Computed values

We ran DFT-HSE06 on hafnium-site manganese in monoclinic HfO₂ (space group P2₁/c, monoclinic) (charge +2, spin 5/2, about C1 symmetry, nucleus: Hf with 7 O at 2.02 to 2.29 Å, 3.89 Å from the atom with the most spin) (remark: hardly checked against measurements for such a metal; the isotropic part lacks core polarization) and found that its ¹⁷⁷Hf isotropic hyperfine parameter a_iso is -5.39 MHz and its ¹⁷⁷Hf dipolar HFC A_dip (A∥ = A_iso + 2A_dip) is 0.17 MHz.